{"compound": "BeLi2Cl4", "space_group": "I-42m", "method": "DFT (PBEsol)", "elastic constant C33 [GPa]": 26.12, "elastic constant C44 [GPa]": 10.81, "Poisson's ratio (Hill average)": 0.326, "longitudinal speed of sound in a polycrystal [km/s]": 3.840, "transverse speed of sound in a polycrystal [km/s]": 1.950, "elastic Debye temperature [K]": 234.2}
{"compound": "ZrSn2S3Se3", "space_group": "P3m1", "method": "rVV10", "elastic constant C33 [GPa]": 36.58, "elastic constant C44 [GPa]": 10.27, "Poisson's ratio (Hill average)": 0.262}
{"compound": "YNi2GeP", "space_group": "I4mm", "method": "DFT (PBEsol)", "elastic constant C33 [GPa]": 234.5, "elastic constant C44 [GPa]": 90.40, "Drude plasma energy (mean over directions) [eV]": 4.704, "Drude plasma energy (in the basal plane) [eV]": 4.113, "Drude plasma energy (along c) [eV]": 5.706, "resistivity times mean free path, ρλ (mean over directions) [10⁻¹⁶ Ω m²]": 12.09}
{"compound": "SrCuNiP2", "space_group": "I-4m2", "method": "HSE06 hybrid DFT", "elastic constant C33 [GPa]": 198.0, "elastic constant C44 [GPa]": 93.64, "Poisson's ratio (Hill average)": 0.217, "longitudinal speed of sound in a polycrystal [km/s]": 5.959, "transverse speed of sound in a polycrystal [km/s]": 3.580, "elastic Debye temperature [K]": 470.4}
{"compound": "NbTi5C6", "space_group": "P-3m1", "method": "DFT (PBEsol)", "elastic constant C33 [GPa]": 502.4, "elastic constant C44 [GPa]": 202.2, "Poisson's ratio (Hill average)": 0.216, "longitudinal speed of sound in a polycrystal [km/s]": 9.809, "transverse speed of sound in a polycrystal [km/s]": 5.904, "elastic Debye temperature [K]": 899.5}
{"compound": "VReS3Se", "space_group": "P3m1", "method": "rVV10", "elastic constant C33 [GPa]": 77.78, "elastic constant C44 [GPa]": 16.01, "Poisson's ratio (Hill average)": 0.262}
{"compound": "LiCa2NTe", "space_group": "P4/mmm", "method": "DFT (PBEsol)", "elastic constant C33 [GPa]": 92.93, "elastic constant C44 [GPa]": 48.65, "Poisson's ratio (Hill average)": 0.187, "longitudinal speed of sound in a polycrystal [km/s]": 5.600, "transverse speed of sound in a polycrystal [km/s]": 3.475, "elastic Debye temperature [K]": 422.0}
{"compound": "BaLiSi", "space_group": "P63/mmc", "method": "DFT (PBEsol)", "elastic constant C33 [GPa]": 27.56, "elastic constant C44 [GPa]": 3.24, "Drude plasma energy (mean over directions) [eV]": 2.925, "Drude plasma energy (in the basal plane) [eV]": 3.006, "Drude plasma energy (along c) [eV]": 2.758, "resistivity times mean free path, ρλ (mean over directions) [10⁻¹⁶ Ω m²]": 13.60}
{"compound": "LuCoSi", "space_group": "P4/nmm", "method": "HISS", "elastic constant C33 [GPa]": 153.0, "elastic constant C44 [GPa]": 85.96, "Poisson's ratio (Hill average)": 0.203, "longitudinal speed of sound in a polycrystal [km/s]": 5.142, "transverse speed of sound in a polycrystal [km/s]": 3.140, "elastic Debye temperature [K]": 407.4}
{"compound": "YNi2Ga2C", "space_group": "P4/mmm", "method": "DFT (PBEsol)", "elastic constant C33 [GPa]": 246.6, "elastic constant C44 [GPa]": 82.78, "Poisson's ratio (Hill average)": 0.280, "longitudinal speed of sound in a polycrystal [km/s]": 5.936, "transverse speed of sound in a polycrystal [km/s]": 3.281, "elastic Debye temperature [K]": 457.9}
{"compound": "ZrSc3Mo6Cr2", "space_group": "R3m", "method": "DFT (PBEsol)", "elastic constant C33 [GPa]": 245.4, "elastic constant C44 [GPa]": 49.59, "Poisson's ratio (Hill average)": 0.356, "longitudinal speed of sound in a polycrystal [km/s]": 5.817, "transverse speed of sound in a polycrystal [km/s]": 2.747, "elastic Debye temperature [K]": 358.9}
{"compound": "Sr4Cu2N", "space_group": "I4/mmm", "method": "DFT (PBEsol)", "elastic constant C33 [GPa]": 50.37, "elastic constant C44 [GPa]": 13.22, "Poisson's ratio (Hill average)": 0.289, "longitudinal speed of sound in a polycrystal [km/s]": 3.690, "transverse speed of sound in a polycrystal [km/s]": 2.010, "elastic Debye temperature [K]": 219.1}
{"compound": "Zr3Nb3N4", "space_group": "R32", "method": "DFT (PBEsol)", "elastic constant C33 [GPa]": 397.9, "elastic constant C44 [GPa]": 113.0, "Poisson's ratio (Hill average)": 0.291, "longitudinal speed of sound in a polycrystal [km/s]": 7.316, "transverse speed of sound in a polycrystal [km/s]": 3.974, "elastic Debye temperature [K]": 560.5}
{"compound": "GaAl5N3As3", "space_group": "P3m1", "method": "DFT (PBEsol)", "elastic constant C33 [GPa]": 207.7, "elastic constant C44 [GPa]": 41.98, "Poisson's ratio (Hill average)": 0.315, "Vickers hardness (empirical estimate) [GPa]": 6.611, "longitudinal speed of sound in a polycrystal [km/s]": 6.292, "transverse speed of sound in a polycrystal [km/s]": 3.270}
{"compound": "LiK2BiI6", "space_group": "R3", "method": "DFT (PBEsol)", "elastic constant C33 [GPa]": 16.43, "elastic constant C44 [GPa]": 4.32, "Poisson's ratio (Hill average)": 0.377, "longitudinal speed of sound in a polycrystal [km/s]": 2.126, "transverse speed of sound in a polycrystal [km/s]": 0.944, "elastic Debye temperature [K]": 92.73}
{"compound": "Hf3S2", "space_group": "I4/mmm", "method": "rVV10", "elastic constant C33 [GPa]": 77.32, "elastic constant C44 [GPa]": 63.93, "Poisson's ratio (Hill average)": 0.217}
{"compound": "Ga3AlN3P", "space_group": "R3m", "method": "DFT (PBEsol)", "elastic constant C33 [GPa]": 292.6, "elastic constant C44 [GPa]": 70.14, "Poisson's ratio (Hill average)": 0.268, "Vickers hardness (empirical estimate) [GPa]": 12.34, "longitudinal speed of sound in a polycrystal [km/s]": 7.266, "transverse speed of sound in a polycrystal [km/s]": 4.092}
{"compound": "PdAu2Cu9", "space_group": "P-3m1", "method": "DFT (PBEsol)", "elastic constant C33 [GPa]": 299.9, "elastic constant C44 [GPa]": 57.18, "Poisson's ratio (Hill average)": 0.335, "longitudinal speed of sound in a polycrystal [km/s]": 4.708, "transverse speed of sound in a polycrystal [km/s]": 2.347, "elastic Debye temperature [K]": 337.1}
{"compound": "Ca2PI", "space_group": "R-3m", "method": "DFT-LDA", "elastic constant C33 [GPa]": 62.73, "elastic constant C44 [GPa]": 24.94, "Poisson's ratio (Hill average)": 0.240, "longitudinal speed of sound in a polycrystal [km/s]": 4.574, "transverse speed of sound in a polycrystal [km/s]": 2.675, "elastic Debye temperature [K]": 293.1}
{"compound": "BaMgAsCl", "space_group": "P4/nmm", "method": "DFT (PBEsol)", "elastic constant C33 [GPa]": 52.16, "elastic constant C44 [GPa]": 19.37, "Poisson's ratio (Hill average)": 0.261, "longitudinal speed of sound in a polycrystal [km/s]": 3.949, "transverse speed of sound in a polycrystal [km/s]": 2.246, "elastic Debye temperature [K]": 249.0}
{"compound": "VWSi2C4", "space_group": "P3m1", "method": "DFT (PBEsol)", "elastic constant C33 [GPa]": 439.0, "elastic constant C44 [GPa]": 65.44, "Poisson's ratio (Hill average)": 0.314, "longitudinal speed of sound in a polycrystal [km/s]": 7.526, "transverse speed of sound in a polycrystal [km/s]": 3.922, "elastic Debye temperature [K]": 586.7}
{"compound": "Cd5OSe4", "space_group": "I-4m2", "method": "DFT (PBEsol)", "elastic constant C33 [GPa]": 59.52, "elastic constant C44 [GPa]": 17.49, "Poisson's ratio (Hill average)": 0.389, "longitudinal speed of sound in a polycrystal [km/s]": 3.612, "transverse speed of sound in a polycrystal [km/s]": 1.541, "elastic Debye temperature [K]": 177.3}
{"compound": "K4Se3S", "space_group": "P3m1", "method": "PBE0", "elastic constant C33 [GPa]": 19.59, "elastic constant C44 [GPa]": 9.37, "Poisson's ratio (Hill average)": 0.251, "longitudinal speed of sound in a polycrystal [km/s]": 3.252, "transverse speed of sound in a polycrystal [km/s]": 1.875, "elastic Debye temperature [K]": 191.8}
{"compound": "La3GeS2", "space_group": "P-3m1", "method": "DFT (PBEsol)", "elastic constant C33 [GPa]": 97.09, "elastic constant C44 [GPa]": 59.69, "Drude plasma energy (mean over directions) [eV]": 2.964, "Drude plasma energy (in the basal plane) [eV]": 2.921, "Drude plasma energy (along c) [eV]": 3.048, "resistivity times mean free path, ρλ (mean over directions) [10⁻¹⁶ Ω m²]": 24.68}
{"compound": "Zr8Co2CuNi", "space_group": "P422", "method": "DFT (PBEsol)", "elastic constant C33 [GPa]": 169.4, "elastic constant C44 [GPa]": 29.32, "Poisson's ratio (Hill average)": 0.401, "longitudinal speed of sound in a polycrystal [km/s]": 4.662, "transverse speed of sound in a polycrystal [km/s]": 1.892, "elastic Debye temperature [K]": 244.5}
{"compound": "ordered Mg0.5Cd0.5O", "space_group": "R3m", "method": "DFT (PBEsol)", "elastic constant C33 [GPa]": 208.2, "elastic constant C44 [GPa]": 22.68, "Poisson's ratio (Hill average)": 0.380, "longitudinal speed of sound in a polycrystal [km/s]": 5.401, "transverse speed of sound in a polycrystal [km/s]": 2.379, "elastic Debye temperature [K]": 331.9}
{"compound": "Mg2LaZn3", "space_group": "P6/mmm", "method": "DFT (PBEsol)", "elastic constant C33 [GPa]": 128.4, "elastic constant C44 [GPa]": 43.88, "Drude plasma energy (mean over directions) [eV]": 4.221, "Drude plasma energy (in the basal plane) [eV]": 3.900, "Drude plasma energy (along c) [eV]": 4.800, "resistivity times mean free path, ρλ (mean over directions) [10⁻¹⁶ Ω m²]": 15.41}
{"compound": "Mg6Cu2Pd", "space_group": "P-3m1", "method": "DFT (PBEsol)", "elastic constant C33 [GPa]": 140.6, "elastic constant C44 [GPa]": 22.06, "Poisson's ratio (Hill average)": 0.309, "longitudinal speed of sound in a polycrystal [km/s]": 4.892, "transverse speed of sound in a polycrystal [km/s]": 2.569, "elastic Debye temperature [K]": 331.1}
{"compound": "Zr2Ta2Pt", "space_group": "I4/mmm", "method": "DFT (PBEsol)", "elastic constant C33 [GPa]": 231.2, "elastic constant C44 [GPa]": 68.32, "Drude plasma energy (mean over directions) [eV]": 4.937, "Drude plasma energy (in the basal plane) [eV]": 5.222, "Drude plasma energy (along c) [eV]": 4.313, "resistivity times mean free path, ρλ (mean over directions) [10⁻¹⁶ Ω m²]": 9.172}
{"compound": "LiCdSBr", "space_group": "P3m1", "method": "DFT-LDA", "elastic constant C33 [GPa]": 46.14, "elastic constant C44 [GPa]": 9.24, "Poisson's ratio (Hill average)": 0.375, "longitudinal speed of sound in a polycrystal [km/s]": 3.724, "transverse speed of sound in a polycrystal [km/s]": 1.666, "elastic Debye temperature [K]": 194.2}
{"compound": "Zr3Zn2In", "space_group": "P4/mmm", "method": "DFT (PBEsol)", "elastic constant C33 [GPa]": 152.0, "elastic constant C44 [GPa]": 77.14, "Poisson's ratio (Hill average)": 0.307, "longitudinal speed of sound in a polycrystal [km/s]": 4.761, "transverse speed of sound in a polycrystal [km/s]": 2.511, "elastic Debye temperature [K]": 313.8}
{"compound": "CdY2PbO6", "space_group": "R3", "method": "DFT (PBEsol)", "elastic constant C33 [GPa]": 152.9, "elastic constant C44 [GPa]": 45.86, "Poisson's ratio (Hill average)": 0.343, "longitudinal speed of sound in a polycrystal [km/s]": 5.278, "transverse speed of sound in a polycrystal [km/s]": 2.581, "elastic Debye temperature [K]": 356.4}